Computed values

r2SCAN+rVV10 gives Pa3CeRb4S12 (space group Im-3m) a 5f-projected electron count per Pa site in the occupied bands of 1.7, a barycentre of the filled part of the Pa 5f band referenced to the Fermi energy of -1.34 eV, a 3p-projected electron count per S site in the occupied bands of 4.5 and a barycentre of the filled part of the S 3p band referenced to the Fermi energy of -1.73 eV.
r2SCAN+U+rVV10 gives Mn2CdCs3Cl9 (space group P-3m1) a 5p-projected electron count per Cs site in the occupied bands of 6.0, an occupied Cs 5p band center relative to the valence band maximum of -6.17 eV, a 4d-projected electron count per Cd site in the occupied bands of 10, an occupied Cd 4d band center relative to the valence band maximum of -7.11 eV, a 3d-projected electron count per Mn site in the occupied bands of 5.2 and an occupied Mn 3d band center relative to the valence band maximum of -2.56 eV.
r2SCAN+rVV10 predicts that C14H6Cl2F4N6 (space group P2_1/c) has a 2p-projected electron count per C site in the occupied bands of 2.5, an occupied C 2p band center relative to the valence band maximum of -5.72 eV, a 1s-projected electron count per H site in the occupied bands of 0.6, an occupied H 1s band center relative to the valence band maximum of -7.17 eV, a 2p-projected electron count per N site in the occupied bands of 3.4 and an occupied N 2p band center relative to the valence band maximum of -4.81 eV.
DFT (r2SCAN) gives SrLi4N2 (space group I4_1/amd) a 2p-projected electron count per N site in the occupied bands of 4.9 and an occupied N 2p band center relative to the valence band maximum of -0.79 eV.
DFT (r2SCAN) gives W3Ta13 (space group Amm2) a 5d-projected electron count per Ta site in the occupied bands of 4.0, a barycentre of the filled part of the Ta 5d band referenced to the Fermi energy of -1.82 eV, a 5d-projected electron count per W site in the occupied bands of 5.0 and a barycentre of the filled part of the W 5d band referenced to the Fermi energy of -2.08 eV.
r2SCAN+rVV10 predicts that PaAcNa2Se4 (space group P2/m) has a 6d-projected electron count per Ac site in the occupied bands of 1.9, a 5f-projected electron count per Ac site in the occupied bands of 0.4, a barycentre of the filled part of the Ac 5f band referenced to the Fermi energy of -3.55 eV, a 6d-projected electron count per Pa site in the occupied bands of 2.3, a 5f-projected electron count per Pa site in the occupied bands of 1.9 and a barycentre of the filled part of the Pa 5f band referenced to the Fermi energy of -0.80 eV.
r2SCAN+rVV10 predicts that HfUBaS6 (space group P-31c) has a 3p-projected electron count per S site in the occupied bands of 4.6 and an occupied S 3p band center relative to the valence band maximum of -1.70 eV.
DFT (r2SCAN) predicts that TiNi14Ga (space group P4/mmm) has a 3d-projected electron count per Ti site in the occupied bands of 3.0, a barycentre of the filled part of the Ti 3d band referenced to the Fermi energy of -2.80 eV, a 3d-projected electron count per Ni site in the occupied bands of 8.8, a barycentre of the filled part of the Ni 3d band referenced to the Fermi energy of -2.25 eV, a 4s-projected electron count per Ga site in the occupied bands of 1.3 and a barycentre of the filled part of the Ga 4s band referenced to the Fermi energy of -7.96 eV.
r2SCAN+rVV10 predicts that Na2C6O6S2Cl4·2H2O (space group P2_1/c) has a 3p-projected electron count per S site in the occupied bands of 1.4, an occupied S 3p band center relative to the valence band maximum of -6.89 eV, a 3p-projected electron count per Cl site in the occupied bands of 5.0 and an occupied Cl 3p band center relative to the valence band maximum of -3.39 eV.
DFT (r2SCAN) gives Bi3YO6 (space group R-3) a 4d-projected electron count per Y site in the occupied bands of 1.2, an occupied Y 4d band center relative to the valence band maximum of -2.97 eV, a 6s-projected electron count per Bi site in the occupied bands of 1.7, an occupied Bi 6s band center relative to the valence band maximum of -8.19 eV, a 6p-projected electron count per Bi site in the occupied bands of 1.4 and an occupied Bi 6p band center relative to the valence band maximum of -3.46 eV.
r2SCAN+rVV10 gives HfCuCsTeSe2 (space group P2_1/m) a 5p-projected electron count per Cs site in the occupied bands of 6.0, an occupied Cs 5p band center relative to the valence band maximum of -9.27 eV, a 3d-projected electron count per Cu site in the occupied bands of 9.8, an occupied Cu 3d band center relative to the valence band maximum of -2.31 eV, a 5d-projected electron count per Hf site in the occupied bands of 2.7 and a 5s-projected electron count per Te site in the occupied bands of 1.8.
DFT (r2SCAN) predicts that Al3Ho (space group R-3m) has a 5d-projected electron count per Ho site in the occupied bands of 2.7, a barycentre of the filled part of the Ho 5d band referenced to the Fermi energy of -2.46 eV, a 3p-projected electron count per Al site in the occupied bands of 2.0 and a barycentre of the filled part of the Al 3p band referenced to the Fermi energy of -3.30 eV.
DFT (r2SCAN) predicts that AgPd2Zr (space group Pmmn) has a 4d-projected electron count per Zr site in the occupied bands of 2.9, a barycentre of the filled part of the Zr 4d band referenced to the Fermi energy of -2.68 eV, a 4d-projected electron count per Pd site in the occupied bands of 9.3, a barycentre of the filled part of the Pd 4d band referenced to the Fermi energy of -3.23 eV, a 4d-projected electron count per Ag site in the occupied bands of 9.7 and a barycentre of the filled part of the Ag 4d band referenced to the Fermi energy of -5.30 eV.
DFT (r2SCAN) predicts that TaAgF6 (space group P4_2/mcm) has a 4d-projected electron count per Ag site in the occupied bands of 10, an occupied Ag 4d band center relative to the valence band maximum of -0.39 eV, a 5d-projected electron count per Ta site in the occupied bands of 2.0, an occupied Ta 5d band center relative to the valence band maximum of -5.63 eV, a 2p-projected electron count per F site in the occupied bands of 5.5 and an occupied F 2p band center relative to the valence band maximum of -4.18 eV.
DFT (r2SCAN) gives Zr5Ga2Al (space group I4/mcm) a 3p-projected electron count per Al site in the occupied bands of 2.5 and a barycentre of the filled part of the Al 3p band referenced to the Fermi energy of -1.70 eV.
r2SCAN+rVV10 gives SnLiCsSe2 (space group C2/m) a 5p-projected electron count per Cs site in the occupied bands of 6.0, an occupied Cs 5p band center relative to the valence band maximum of -8.60 eV, a 5s-projected electron count per Sn site in the occupied bands of 1.7, an occupied Sn 5s band center relative to the valence band maximum of -5.68 eV, a 5p-projected electron count per Sn site in the occupied bands of 2.0 and a 4p-projected electron count per Se site in the occupied bands of 4.9.